DFT results

* Si(100)-(2×1):H surface (one H per dimer atom) after substitution of Br for H at 6.8 sites/nm², recoil ejection of Br from the surface, kick along the outward normal to the Br atom, which has 1 Br-Si bond to the surface and is outermost, 1.18 nm² cell at 0 K: HSE06 on r2SCAN geometries (remark: the same calculation in r2SCAN missed its lab check on differences between elements' cohesive energies) vertical dissociation energy for removing a neutral bromine atom at fixed geometry 3.45 eV